With r2SCAN+rVV10, we obtain for Sr2CuGaO3S (space group P4/nmm) a lattice contribution to the thermal conductivity along a at 300 K (Boltzmann transport, r2SCAN functional) of 4.03 W/(m K), a phonon thermal conductivity along b at 300 K from r²SCAN Boltzmann transport calculations of 4.03 W/(m K), a κ$_L$ along c at 300 K (r2SCAN-BTE) of 1.71 W/(m K), a Λ$_{50}$ at 300 K (phonon BTE, r2SCAN) of 8.8 nm, a mean κ$_{lat}$ at 300 K with no phonon–isotope scattering (r2SCAN phonon BTE) of 3.26 W/(m K) and a four-phonon scattering rate of heat-carrying phonons normalized to their total rate at 300 K (Boltzmann equation, r2SCAN functional) of 14.6 %.
With DFT-r2SCAN, we obtain for K$_2$Sb$_4$O$_{11}$ (space group C2/m, monoclinic) a lattice contribution to the thermal conductivity along a at 300 K (Boltzmann transport, r2SCAN functional) of 0.76 W/(m K), a phonon thermal conductivity along b at 300 K from r²SCAN Boltzmann transport calculations of 1.09 W/(m K), a κ$_L$ along c at 300 K (r2SCAN-BTE) of 1.01 W/(m K), a Λ$_{50}$ at 300 K (phonon BTE, r2SCAN) of 1.6 nm, a mean κ$_{lat}$ at 300 K with no phonon–isotope scattering (r2SCAN phonon BTE) of 0.96 W/(m K) and a four-phonon scattering rate of heat-carrying phonons normalized to their total rate at 300 K (Boltzmann equation, r2SCAN functional) of 18.7 %.
Calculations on Ag2CdSiTeS3 (space group Cm) with DFT-r2SCAN yield a lattice contribution to the thermal conductivity along a at 300 K (Boltzmann transport, r2SCAN functional) of 0.67 W/(m K), a phonon thermal conductivity along b at 300 K from r²SCAN Boltzmann transport calculations of 0.58 W/(m K), a κ$_L$ along c at 300 K (r2SCAN-BTE) of 0.60 W/(m K), a Λ$_{50}$ at 300 K (phonon BTE, r2SCAN) of 22.5 nm, a mean κ$_{lat}$ at 300 K with no phonon–isotope scattering (r2SCAN phonon BTE) of 0.60 W/(m K) and a four-phonon scattering rate of heat-carrying phonons normalized to their total rate at 300 K (Boltzmann equation, r2SCAN functional) of 30.5 %.
With DFT-r2SCAN, we obtain for Mg$_3$WO$_6$ (space group R$\bar{3}$, rhombohedral) a lattice contribution to the thermal conductivity along a at 300 K (Boltzmann transport, r2SCAN functional) of 3.79 W/(m K), a phonon thermal conductivity along b at 300 K from r²SCAN Boltzmann transport calculations of 3.79 W/(m K), a κ$_L$ along c at 300 K (r2SCAN-BTE) of 3.38 W/(m K), a Λ$_{50}$ at 300 K (phonon BTE, r2SCAN) of 27.5 nm, a mean κ$_{lat}$ at 300 K with no phonon–isotope scattering (r2SCAN phonon BTE) of 3.67 W/(m K) and a four-phonon scattering rate of heat-carrying phonons normalized to their total rate at 300 K (Boltzmann equation, r2SCAN functional) of 7.6 %.